Simulation summary

HSE run on α-quartz SiO2 (P3221), N on O's site next to N on O's site, charge +1, spin 1/2, about C1 symmetry, nucleus: O with 2 Si at 1.60 to 1.62 Å, 2.74 Å from the atom with the most spin finished: net p spin on the atom (in its PAW sphere) = 0.017 electrons